Computed values

Formula  System  Method  Δr$_{max}$ of the host atoms (due to all H in the cell) [angstrom]  Substrate distortion energy E$_{dist}$ per cell from all hydrogen atoms combined [eV]
subsurface interstitial H under the Ru(0001) surface  the most weakly bound atom of an adsorbed layer of 10.5 H atoms/nm² (6 per cell), with the others left on the surface, most stable site up to 2.15 Å deep  rev-vdW-DF2  0.12  0.31